DFT results

When AlN (space group P6$_{3}$mc) (wurtzite structure, in tension along [10-11], other stresses relaxed) is calculated with DFT (r2SCAN), the lateral strain normal to both the tensile axis and [-12-10] at 15% elongation is -4.5 %, the lateral strain normal to both the tensile axis and [-12-10] at 17.5% elongation is -5.6 %, the lateral strain normal to both the tensile axis and [-12-10] at 20% elongation is -6.5 %, the lateral strain normal to both the tensile axis and [-12-10] at 20.6% elongation is -6.7 %, the lateral strain normal to both the tensile axis and [-12-10] at 21.2% elongation is -6.9 % and the lateral strain normal to both the tensile axis and [-12-10] at 21.9% elongation is -7.1 %.